First-principles data

Within PBEsol, Hf4 In1 Pt4 Sb2 Tl1 (space group I$\bar{4}$, tetragonal) is found to have a hole mass (harmonic mean over directions) of 0.411 m_e.